DFT results

Rb2KVF7 (space group P4/mbm)
functional: PBE+U
a-axis lattice constant: 8.274 angstrom
c-axis lattice parameter: 5.924 angstrom

Fe₂Rb₂O₃F₂ (space group C2/m, no. 12)
functional: PBE+U
a-axis lattice constant: 11.97 angstrom
lattice parameter b: 8.801 angstrom
c-axis lattice parameter: 6.649 angstrom
lattice angle β of the conventional cell: 91.80 °

WHfC₂ (space group R3̄m, no. 166), (112̄0) biaxial strain, ε = -1.2%
functional: r2SCAN
a-axis lattice constant: 3.143 angstrom
c-axis lattice parameter: 15.37 angstrom
crystal density: 14.50 g/cm3
average nearest-neighbor distance: 2.196 angstrom
minimum distance from W to its nearest neighbors: 2.178 angstrom
distance from tungsten to the furthest atom in its first coordination sphere: 2.202 angstrom

PbZnS2 (space group R-3m)
functional: rev-vdW-DF2
a-axis lattice constant: 3.925 angstrom
c-axis lattice parameter: 45.82 angstrom
crystal density: 5.487 g/cm3
average nearest-neighbor distance: 2.509 angstrom
minimum distance from Pb to its nearest neighbors: 2.690 angstrom
distance from lead to the furthest atom in its first coordination sphere: 2.690 angstrom

V2TaNbO8 (space group C2/m)
functional: PBE
a-axis lattice constant: 9.442 angstrom
lattice parameter b: 6.042 angstrom
c-axis lattice parameter: 4.720 angstrom
crystal density: 6.213 g/cm3
average nearest-neighbor distance: 2.002 angstrom
lattice angle β of the conventional cell: 90.98 °

Te11Se (space group C2), -2% biaxial strain in the (001) plane
functional: PBEsol
a-axis lattice constant: 14.73 angstrom
lattice parameter b: 8.756 angstrom
c-axis lattice parameter: 5.786 angstrom
crystal density: 6.603 g/cm3
average nearest-neighbor distance: 2.840 angstrom
minimum distance from Te to its nearest neighbors: 2.697 angstrom

MnSbO₄ (space group C222₁, no. 20)
functional: PBE+U
a-axis lattice constant: 5.655 angstrom
lattice parameter b: 9.773 angstrom
c-axis lattice parameter: 5.653 angstrom

InScO₃ (space group R3c, no. 161)
functional: PBEsol
a-axis lattice constant: 5.410 angstrom
c-axis lattice parameter: 14.44 angstrom
crystal density: 5.657 g/cm3
average nearest-neighbor distance: 2.074 angstrom
minimum distance from O to its nearest neighbors: 2.061 angstrom
distance from oxygen to the furthest atom in its first coordination sphere: 2.270 angstrom